Q: What does GFN1-xTB (tight binding) give for a 2D slab of ZrPtSe4 (remark: doubtful: the cell and its end members may not have kept one structure)?
A: The mixing energy relative to isostructural PtSe2 and ZrSe2 sheets is -139.7 meV atom⁻¹.